PBEsol on r2SCAN geometries predicts that substitutional platinum on an nickel site in a-Ni<sub>60</sub>Nb<sub>40</sub> (mean over sites) (remark: not checked against measurements; a learned potential made the glass; only 2 sites gave a value) has an E<sub>sub</sub> with μ_Pt and μ_Ni set to the bulk elements of -0.45 eV.